Simulation summary

HSE06 hybrid DFT predicts that CdMg$_{3}$Te$_{4}$ in P-43m has an average volume per atom of 34.1 A^3/atom. r²SCAN+D3(BJ)-ATM gives MgLuNO in Pmma an average volume per atom of 13.5 A^3/atom.